Computed values

GeSi$_3$ (P3m1), [0001] axis strained uniaxially by +1.6%; PBE; lowest zone-centre optic mode frequency (negative when imaginary) 91.49 cm^-1
Ni$_2$PtCoSi$_4$ (Pm); PET-OMat-S (machine-learned potential); lowest zone-centre optic mode frequency (negative when imaginary) 108.5 cm^-1
ZrSiN$_2$ (P4/mmm); PET-MAD-S 1.6 (machine-learned potential); lowest zone-centre optic mode frequency (negative when imaginary) -448.7 cm^-1
Al$_3$GaY$_2$N$_6$ (Cm); MACE-MPA-0+D3(BJ) (machine-learned potential); lowest zone-centre optic mode frequency (negative when imaginary) 86.20 cm^-1
PtCuAl3 (P-3m1); SevenNet-l3i5 (machine-learned potential); lowest zone-centre optic mode frequency (negative when imaginary) 46.56 cm^-1
Mg$_2$RbAsSe (I$\bar{4}$m2); PET-OMAD-S+D3(BJ) (machine-learned potential); lowest zone-centre optic mode frequency (negative when imaginary) 23.27 cm^-1
Ga2AlAs3 (P3m1), +1.6% biaxial strain in the (0001) plane; GFN1-xTB (tight binding); lowest zone-centre optic mode frequency (negative when imaginary) 44.86 cm^-1
AlNbO$_4$ (aluminium niobate) (P$\bar{4}$m2); LAK; lowest zone-centre optic mode frequency (negative when imaginary) 66.88 cm^-1
PtS$_2$ (platinum(IV) sulfide), 2D form, same cell size and shape as PtSe$_2$; PBE; lowest zone-centre optic mode frequency (negative when imaginary) 264.8 cm^-1
MgSnN$_2$ (magnesium tin nitride) (P3m1); PET-OMat-S (machine-learned potential); lowest zone-centre optic mode frequency (negative when imaginary) 128.9 cm^-1
Al$_2$InGaN$_4$ (P2/m); PBEsol; lowest zone-centre optic mode frequency (negative when imaginary) 131.9 cm^-1
2H-CuGaO2 (P63/mmc), -0.5% biaxial strain in the (0001) plane; PET-OMAD-S (machine-learned potential); lowest zone-centre optic mode frequency (negative when imaginary) 47.45 cm^-1
CoLi$_4$F$_7$ (F$\bar{4}$3m); PBE; lowest zone-centre optic mode frequency (negative when imaginary) 83.40 cm^-1
NiCo$_2$S$_4$ (nickel cobalt sulphide) (C2/m); revPBE; lowest zone-centre optic mode frequency (negative when imaginary) 127.2 cm^-1
PbYPS (P4/mmm), biaxial ε$_∥$ = -1.2%, (001) plane; SevenNet-0 (machine-learned potential); lowest zone-centre optic mode frequency (negative when imaginary) 52.39 cm^-1
tetragonal lead titanium oxide (P4mm), +4.5% uniaxial deformation along [110], cell otherwise fixed; PBEsol; lowest zone-centre optic mode frequency (negative when imaginary) 70.54 cm^-1; mean clamped-ion dielectric constant 7.035; long-wavelength index of refraction (isotropic average) 2.652 [experiment: unstrained PbTiO3 (P4mm): electronic permittivity = 6.25; unstrained PbTiO3 (tetragonal, P4mm): refractive index = 2.75 (at 589 nm)]
SnGeSiO6 (P2); SevenNet-l3i5 (machine-learned potential); lowest zone-centre optic mode frequency (negative when imaginary) -96.94 cm^-1
GaS (R-3m), -2% uniaxial strain along [1-100]; PET-MAD-S 1.6+D3(BJ) (machine-learned potential); lowest zone-centre optic mode frequency (negative when imaginary) 74.68 cm^-1
Zr$_2$PbBaO$_6$ (Pmm2), biaxial ε$_∥$ = -2%, (001) plane; PBEsol; lowest zone-centre optic mode frequency (negative when imaginary) 50.11 cm^-1; mean clamped-ion dielectric constant 5.446; long-wavelength index of refraction (isotropic average) 2.334
HfSe$_2$ (hafnium(IV) selenide), 2D form, strained -0.8% along both in-plane axes; PBEsol; lowest zone-centre optic mode frequency (negative when imaginary) 95.28 cm^-1
Mg2SnTiO6 (P4/mmm); MACE-MPA-0 (machine-learned potential); lowest zone-centre optic mode frequency (negative when imaginary) -213.4 cm^-1
NbTi$_4$N$_5$ (C2/m); PET-OMAD-S (machine-learned potential); lowest zone-centre optic mode frequency (negative when imaginary) 100.5 cm^-1
BiSnCuAg (P3m1); MACE-MPA-0 (machine-learned potential); lowest zone-centre optic mode frequency (negative when imaginary) 69.23 cm^-1
perovskite AlTi$_3$C; PBEsol; lowest zone-centre optic mode frequency (negative when imaginary) 226.3 cm^-1
InScYN$_3$ (Cm); PET-OMat-S (machine-learned potential); lowest zone-centre optic mode frequency (negative when imaginary) 92.66 cm^-1
NaYO$_2$ (sodium yttrium oxide) (R$\bar{3}$m); PBE; lowest zone-centre optic mode frequency (negative when imaginary) 124.3 cm^-1; mean clamped-ion dielectric constant 3.576; long-wavelength index of refraction (isotropic average) 1.891; birefringence (n$_e$ − n$_o$) -0.213
NiNbTi$_2$Si$_8$ (Pmm2); PET-OMat-S (machine-learned potential); lowest zone-centre optic mode frequency (negative when imaginary) -78.71 cm^-1
HgCdSeTe (R3m), biaxial ε$_∥$ = +2%, (0001) plane; Stillinger-Weber (force field); lowest zone-centre optic mode frequency (negative when imaginary) 51.85 cm^-1
BiTeCl (bismuth telluride chloride) (P6$_3$mc), [0001] axis strained uniaxially by +1.5%; MACE-MPA-0+D3(BJ) (machine-learned potential); lowest zone-centre optic mode frequency (negative when imaginary) 22.76 cm^-1
MgGeN2 (R3m), +1.5% biaxial strain in the (0001) plane, other dimensions held; r2SCAN; lowest zone-centre optic mode frequency (negative when imaginary) 157.2 cm^-1
Ag$_2$Mg (Cmcm); EAM (force field); lowest zone-centre optic mode frequency (negative when imaginary) 65.02 cm^-1
Li4AsH (I41/a), -2.25% uniaxial strain along [001]; PBEsol; lowest zone-centre optic mode frequency (negative when imaginary) 82.94 cm^-1; mean clamped-ion dielectric constant 7.452; long-wavelength index of refraction (isotropic average) 2.730